{"formula": "protolytic equilibrium [Pd(OH)2(H2O)2] ⇌ [Pd(OH)3(H2O)]⁻ + H⁺ in aqueous medium", "xc": "ωB97M-V/C-PCM//B3LYP-D4 with no outer waters and a literature proton hydration energy", "remark": "the same calculation in ωB97M-V/SMD missed its lab check", "pK_a at 25 °C": 11.0}
{"formula": "aqueous acid–base equilibrium C2H6NO2⁺ ⇌ H⁺ + C2H5NO2", "case": "ligand, in any protonation state: glycinate", "xc": "PBE0-D3(BJ)/SMD//B3LYP-D4 with 12 explicit outer waters", "remark": "the method's mean absolute error on like measurements is 1.6 log units; a structure keeps a stray imaginary mode", "pK_a at 25 °C": 0.4}
{"formula": "reaction [Co(OH)2(H2O)4]⁺(aq) ⇌ [Co(OH)3(H2O)3](aq) + H⁺(aq)", "xc": "ωB97M-V/SMD//B3LYP-D4 with 12 explicit outer waters plus a DLPNO-CCSD(T) correction found without them", "remark": "the same calculation in ωB97M-V/SMD missed its lab check; the method's mean absolute error on like measurements is 1.9 log units; a large T1 diagnostic", "pK_a at 25 °C": 5.7}
{"formula": "[Hf(C3H2O4)(OH)2(H2O)4](aq) ⇌ [Hf(C3H2O4)(OH)3(H2O)]⁻(aq) + 2 H2O + H⁺(aq)", "case": "ligand, in any protonation state: malonate", "xc": "PBE0-D3(BJ)/SMD//B3LYP-D4 with 12 explicit outer waters", "remark": "the same calculation in ωB97M-V/SMD missed its lab check; the method's mean absolute error on like measurements is 2.2 log units", "pK_a at 25 °C": -0.8}
{"formula": "reaction [Ni(C6H5O2)(H2O)4]⁺(aq) ⇌ [Ni(C6H4O2)(H2O)4](aq) + H⁺(aq)", "case": "ligand, in any protonation state: catecholate", "xc": "ωB97M-V/C-PCM//B3LYP-D4 with no outer waters and a literature proton hydration energy", "remark": "the same calculation in ωB97M-V/SMD missed its lab check; a structure keeps a stray imaginary mode", "pK_a at 25 °C": 5.4}
{"formula": "reaction [Co(NO3)(H2O)5]⁺(aq) ⇌ [Co(NO3)(OH)(H2O)4](aq) + H⁺(aq)", "case": "ligand, in any protonation state: nitrate", "xc": "r²SCAN-D4/SMD//B3LYP-D4 with no outer waters and a literature proton hydration energy", "remark": "the same calculation in ωB97M-V/SMD missed its lab check; the method's mean absolute error on like measurements is 4.0 log units", "pK_a at 25 °C": 9.9}
{"formula": "ionization equilibrium [VO2(OH)2]⁻ ⇌ H⁺ + [VO3(OH)]²⁻ in water", "xc": "PBE0-D3(BJ)/SMD//B3LYP-D4 with no outer waters and a literature proton hydration energy", "remark": "the same calculation in ωB97M-V/SMD missed its lab check; the method's mean absolute error on like measurements is 4.1 log units", "pK_a at 25 °C": 16.6}
{"formula": "aqueous equilibrium C6H20N4²⁺ ⇌ C6H19N4⁺ + H⁺", "case": "ligand, in any protonation state: triethylenetetramine", "xc": "PBE0-D3(BJ)/SMD//B3LYP-D4 with 12 explicit outer waters", "remark": "the method's mean absolute error on like measurements is 1.6 log units", "pK_a at 25 °C": 6.2}
{"formula": "proton dissociation step [Ni(NH3)2(H2O)4]^2+ <=> [Ni(NH3)2(OH)(H2O)3]^+ + H^+ in water", "xc": "PBE0-D3(BJ)/SMD//B3LYP-D4 with 12 explicit outer waters", "remark": "the same calculation in ωB97M-V/SMD missed its lab check; the method's mean absolute error on like measurements is 2.2 log units", "pK_a at 25 °C": 5.9}
{"formula": "protolytic equilibrium [PbF2(H2O)] ⇌ [PbF2(OH)]⁻ + H⁺ in aqueous medium", "xc": "r²SCAN-D4/SMD//B3LYP-D4 with 12 explicit outer waters", "remark": "the same calculation in ωB97M-V/SMD missed its lab check; the method's mean absolute error on like measurements is 2.6 log units", "pK_a at 25 °C": 6.2}
{"formula": "the aqueous equilibrium [In(C5H7O2)(H2O)4]²⁺ ⇌ [In(C5H7O2)(OH)(H2O)3]⁺ + H⁺", "case": "ligand, in any protonation state: acetylacetonate", "xc": "ωB97M-V/SMD//B3LYP-D4 with 12 explicit outer waters", "remark": "this method missed its lab check; the method's mean absolute error on like measurements is 1.6 log units", "pK_a at 25 °C": 4.7, "standard reaction Gibbs energy at 25 °C [kJ mol⁻¹]": 26.9}
{"formula": "aqueous acid–base equilibrium C3H4NS⁺ ⇌ H⁺ + C3H3NS", "case": "ligand, in any protonation state: thiazole", "xc": "ωB97M-V/C-PCM//B3LYP-D4 with no outer waters and a literature proton hydration energy", "remark": "the same calculation in ωB97M-V/SMD missed its lab check", "pK_a at 25 °C": -1.2}
{"formula": "the aqueous equilibrium C2H9N2⁺ ⇌ C2H8N2 + H⁺", "case": "ligand, in any protonation state: ethylenediamine", "xc": "DLPNO-CCSD(T)/CBS//B3LYP-D4 plus ωB97M-V/SMD solvation with no outer waters and a literature proton hydration energy", "remark": "the same calculation in ωB97M-V/SMD missed its lab check; the method's mean absolute error on like measurements is 3.2 log units", "pK_a at 25 °C": 10.3}
{"formula": "protolytic equilibrium [Fe(C6H5O7)(H2O)3] ⇌ [Fe(C6H5O7)(OH)(H2O)2]⁻ + H⁺ in aqueous medium", "case": "ligand, in any protonation state: citrate", "xc": "LC-ωPBE-D3(BJ)/SMD//B3LYP-D4 with no outer waters and a literature proton hydration energy", "remark": "the same calculation in ωB97M-V/SMD missed its lab check; the method's mean absolute error on like measurements is 4.1 log units", "pK_a at 25 °C": 5.1}
{"formula": "reaction [Sn(OH)3(H2O)3]⁺(aq) ⇌ [Sn(OH)4(H2O)2](aq) + H⁺(aq)", "xc": "ωB97M-V/SMD//B3LYP-D4 with no outer waters and a literature proton hydration energy", "remark": "this method missed its lab check; the method's mean absolute error on like measurements is 4.1 log units", "pK_a at 25 °C": -1.3, "standard reaction Gibbs energy at 25 °C [kJ mol⁻¹]": -7.2}
{"formula": "the aqueous equilibrium [NbO(H2PO4)(OH)2(H2O)2] ⇌ [NbO(HPO4)(OH)2(H2O)]⁻ + H2O + H⁺", "case": "ligand, in any protonation state: phosphate", "xc": "DLPNO-CCSD(T)/CBS//B3LYP-D4 plus ωB97M-V/SMD solvation with no outer waters and a literature proton hydration energy", "remark": "the same calculation in ωB97M-V/SMD missed its lab check; the method's mean absolute error on like measurements is 4.4 log units", "pK_a at 25 °C": 0.6}